[r²SCAN] ScRu2Ga2 in P4/mbm, Ga-site Cd (Cd_{Ga}), site fraction 1/12: mean density of states in a window of roughly ±0.4 eV centred on EF = 0.387 states/eV per atom
[optB86b-vdW] Hf2AgPdCu2 in I4/mmm: mean density of states in a window of roughly ±0.4 eV centred on EF = 0.403 states/eV per atom